Simulation summary

Within PBEsol, Al$_3$Ge$_2$PdSr$_3$ [P-62m] is found to have a density of states within about 0.4 eV of the Fermi energy of 0.421 states/eV per atom, a Hill-averaged shear modulus G$_H$ of 37.63 GPa, an E$_{Hill}$ of 93.25 GPa, a C$_{11}$ of 89.52 GPa, a C$_{12}$ of 37.78 GPa and a C$_{13}$ of 41.00 GPa.

Neutral P on the Cr site (P$_\text{Cr}$) in CrPPd$_5$ [P4/mmm] (28-atom simulation cell) was studied in vdW-DF2, where its density of states within about 0.4 eV of the Fermi energy equals 0.679 states/eV per atom, its spin polarization around the Fermi energy equals 54.79 %, its total magnetization of the cell equals 11.4 μB and its highest spin magnetic moment among all atomic sites equals 3.448 μB.